Calculated properties

B2GP-PLYP-D3(BJ)//ωB97X-D3(BJ) predicts that the gas-phase dissociative electron attachment e⁻ + SiEtCl3 → SiCl3⁻ + C2H5 (remark: not checked against measurements) has a thermochemical threshold energy at 0 K of 0.96 eV. RPBE-D3//r²SCAN+rVV10 predicts that atomic H on bare m-ZrO<sub>2</sub> (001) (adsorbate density 0.93 nm^-2) (remark: not checked against measurements; the surface is metastable, as it has a lower form) has an adsorption energy (negative if bound) of -1.52 eV and an adsorption energy (against half a free H2 molecule) of 0.77 eV. RPBE//r²SCAN+rVV10 gives the etch step (*Si)2(*SiH)SiH + HCl(g) → (*Si)2SiHCl + *SiH2 (HCl breaking the Si-Si dimer bond; doped with P; P in place of a subsurface Si, two bonds from the site) on Si(100)-2×1 with the dangling bond of every dimer atom saturated by one H (simulation cell of 1.18 nm²) (remark: not checked against measurements; a state is metallic, and so sensitive to the k-mesh) an adsorption energy before reaction (negative if bound) of 0.08 eV. optB88-vdW//rev-vdW-DF2 predicts that the ring-opening step cyclo[CCCCHCHCH]* → CCHCHCHCC* on the Al-terminated Al<sub>3</sub>Ti(110) surface (remark: the same calculation in rev-vdW-DF2 missed its lab check; the saddle has no imaginary mode on a rigid slab) has an activation barrier from the adsorbed reactant of 1.09 eV. transition-state theory with Eckart tunneling on ωB97M-V//ωB97X-D3(BJ) gives the gas-phase ligand exchange HfCl4 + SiH2Cl2 → HfHCl3 + SiHCl3 (remark: not checked against measurements; a lower saddle may exist) a log10 of the reaction probability per collision (100 °C, high-pressure limit) of -20.5, a log10 of the reaction probability per collision (200 °C, high-pressure limit) of -17.4, a log10 of the reaction probability per collision (300 °C, high-pressure limit) of -15.3 and a log10 of the reaction probability per collision (400 °C, high-pressure limit) of -13.9. r²SCAN+rVV10//rev-vdW-DF2 gives Ru(CO)<sub>4</sub> on O-precovered Ru(0001) (7.9 O/nm²) (in-plane cell area 1.02 nm²) (remark: the same calculation in rev-vdW-DF2 missed its lab check on clean surfaces; an adsorbed state may be short-lived; it may split as it lands) a change in adsorption energy from the clean surface (positive if weaker) of 1.64 eV. scalar-relativistic MP2 predicts that a neutral Se atom interacting with a neutral Os atom in vacuum (head-on approach along the lowest potential curve found, at the stated c.m. energy) (remark: not checked against measurements; lacks spin-orbit coupling, which matters here) has a distance of closest approach (at 1 eV) of 1.737 Å, a distance of closest approach (at 3 eV) of 1.682 Å, a distance of closest approach (at 10 eV) of 1.559 Å, a distance of closest approach (at 30 eV) of 1.385 Å and a distance of closest approach (at 100 eV) of 1.149 Å. transition-state theory on optB88-vdW//r²SCAN+rVV10 gives the reaction [C6H3N3]H* + RuO4 → [C6H3N3]ORuO2(OH)* at a full inhibitor layer of benzotriazole (bound by benzotriazole → C6H4N3* + ½ H2; 4.7 per nm²) on clean Cu(111) (lateral cell area 1.48 nm², under 10 Pa of gas) (remark: not checked against measurements; from a constrained structure, not a true saddle; the adsorbed precursor is ionized, so this holds only at about one per cell; with estimated vibrations) a Arrhenius activation energy of the reaction from the adsorbed state (250 °C) of 0.82 eV and a log10 of the rate constant of the reaction from the adsorbed state in s⁻¹ (250 °C) of 4.4. LAK predicts that interstitial H in a stack of amorphous Al<sub>2</sub>O<sub>3</sub> sandwiched between W(110) electrodes, with an excess of 6.2 O per nm² (at a depth of 3.8 Å into the electrode from interface 1, 8.8×10¹³ cm⁻²) (remark: one site in one model; unstable Bader basins) has a Bader charge of the H atom of -0.66 e. transition-state theory on rev-vdW-DF2//r²SCAN+rVV10 predicts that acetic acid adsorbed on OH-terminated amorphous Ta<sub>2</sub>O<sub>5</sub> (4.7 OH nm⁻²) (A = 1.27 nm² per cell) (remark: not checked against measurements; one patch of a glass that a learned potential made; the slab has a lower form) has a Arrhenius activation energy of molecular desorption (250 °C) of 1.37 eV, a log10 of the rate constant of molecular desorption in s⁻¹ (150 °C) of 1.8, a log10 of the rate constant of molecular desorption in s⁻¹ (250 °C) of 5.0, a log10 of the rate constant of molecular desorption in s⁻¹ (350 °C) of 7.1 and a log10 of the rate constant of molecular desorption in s⁻¹ (450 °C) of 8.6. optB88-vdW//rev-vdW-DF2 gives Ni(tmeda)Cl2 adsorbed on Ni/Si-terminated NiSi(111) precovered with 2.6 Si per nm² (1.54 nm² cell, tmeda: tetramethylethylenediamine) (remark: the same calculation in rev-vdW-DF2 missed its lab check on clean surfaces; an adsorbed state may be short-lived) an adsorption energy (negative if bound) of -2.02 eV. HSE06 on r²SCAN geometries predicts that an In atom (bonded to 5 O; 3.54 Å from the defect) at an O vacancy holding one H (charge -1; as H on metal; the missing O was bonded to 1 In and 2 Ga; nearest metals Ga at 1.6 Å, In at 2.1 Å, Ga at 2.5 Å, Zn at 3.4 Å and In at 3.5 Å) in low-density non-crystalline InGaZnO<sub>4</sub> (mass density 5.53 g/cm³) (remark: such values missed their lab check, which had only other elements; a learned potential made the glass; metals trap two of the electrons, and in HSE06 such forms are almost never as stable as charge +1; includes a lasting rearrangement of the glass) has a quadrupole coupling C_Q of ¹¹⁵In of -149 MHz. B2GP-PLYP-D3(BJ)//ωB97X-D3(BJ) gives the gas-phase dissociation SiF(NMe2) → SiF + NMe2 (remark: not checked against measurements) a bond dissociation energy at 0 K of 4.18 eV. HSE06+rVV10 on r²SCAN+rVV10 geometries gives one Re atom on free-standing graphene with a four-atom hole (one C and its three neighbours) whose 6 rim atoms each carry one H (remark: the same calculation in r2SCAN+rVV10 missed its lab check; a second code binds it more weakly; a lower state that displaces an atom of the sheet isn't counted) a binding energy (at its deepest site, against the free atom, positive if bound) of 1.74 eV. one-shot HSE06 on r²SCAN+rVV10 orbitals and geometries predicts that an unsupported 6-cation-layer (001) slab cleaved from ferroelectric o-ZrO<sub>2</sub> (Pca21) (polar axis c, 1×2 cell, with 2 × (OH⁻ added on the positive face and H⁺ added on the negative face), doped with 1 Si for Zr per 53 Å² cell, dopants in the middle layers) (remark: not checked against measurements; sensitive to the arrangement of H; the k-mesh can miss a band edge) has an ionisation energy (polarization's positive face) of 7.71 eV, an ionisation energy (polarization's negative face) of 5.84 eV, an electron affinity (polarization's positive face) of 3.27 eV, an electron affinity (polarization's negative face) of 1.40 eV and a calculated band gap (counting any surface states) of 4.44 eV. r²SCAN predicts that B on Hf's site in monoclinic HfO2 (P21/c) (net spin 1 μB at charge 0 and 0 μB at charge -1) (remark: it has rearranged away from the named sites; this method missed its lab check) has a transition level above valence band (0/-1) of 0.21 eV and a transition level below conduction band (0/-1) of 4.38 eV.